Simulation summary

Compound & Space group & System & experimental value & Functional & Remark & Result \\
\hline
cobalt silicide (CoSi2) & - & (110) surface slab, around 10 angstroms thick, outermost cobalt swapped out for molybdenum & - & GGA-PBEsol & - & work function Φ 4.88 eV \\
InGa3As4 & Amm2 & neutral Ga vacancy (site 2 of 2), 32-atom cell, from the pure elements & - & PET-OMat-S+D3(BJ) (machine-learned potential) & - & energy of formation 2.95 eV \\
gallium selenide (GaSe) & - & nanosheet & - & HSE06@PBE & - & EA 3.33 eV \\
B2 CoFe & Pm-3m & (110) surface, 12.1 Å film & - & GGA-PBE & - & work function Φ 4.85 eV \\
GaAlSbBi(11-20) surface & R3m, no. 160 & 4.5 Å thick film & - & GGA-PBE & - & surface energy γ 0.33 J/m2 \\
copper indium oxide (CuInO2) & R3m, no. 160 & (11-20) face, 7.0 Å thick film & - & r²SCAN & - & EA 4.66 eV \\
gallium phosphide (GaP) & - & (110) face, 7.7 Å thick film & bulk GaP (F-43m): smallest direct gap 2.9 eV (0 K) & LAK & - & calculated smallest direct gap 2.475 eV \\
ordered Zr0.5Ti0.5SeS & P3m1, no. 156 & phosphorus incorporated on the sulfur sublattice (PS) (site 3 of 4), 1 in every 12 substituted & - & SevenNet-0 (machine-learned potential) & doubtful: it includes the strain energy of another functional's geometry & energy of substitution 1.93 eV \\
Hf2ZrC3 & C2/m & - & - & r²SCAN & - & formation energy -1.14 eV atom⁻¹ \\
Fe5Ni intermetallic & Cmmm, no. 65 & (010) face, 3.9 Å thick film & - & GGA-PBE & doubtful: it includes the strain energy of another functional's geometry & surface energy γ 2.50 J/m2 \\
Zr3Al intermetallic & - & (0001) surface slab, around 10 angstroms thick, outermost zirconium swapped out for sodium & - & GGA-PBEsol & - & calculated VBM–CBM gap 0.00 eV \\
CoNi3Si8 & Cmmm & Ag substituting for Ni (site 1 of 2), 1 in 6 & - & SevenNet-l3i5 (machine-learned potential) & - & energy of substitution 3.18 eV \\
Ga2Te2S & Cc, no. 9 & - & - & GGA-PBE & - & crystallographic density Dx 4.662 g/cm^3; mean nearest-neighbor separation 2.468 Å; a 12.31 Å; lattice parameter b 7.729 Å; unit-cell edge length c 7.456 Å; conventional unit-cell parameter β 121.0 ° \\
rock-salt MgSe & Fm-3m & (001) surface, 8.2 Å film & - & HSE06@PBE & - & ionisation energy 5.92 eV \\
Zr4Co2FeNiIn2 & Amm2, no. 38 & - & - & PET-OMat-S (machine-learned potential) & - & formation energy -0.36 eV atom⁻¹ \\
lithium aluminum gallium oxide (Li3Al2GaO6) & C2/m, no. 12 & (010) face, 4.3 Å thick film & - & GGA-PBEsol & - & mean nearest-neighbor separation 1.862 Å; vertical distance between the film's topmost and bottommost nuclei 2.922 Å; smallest interatomic separation 1.751 Å \\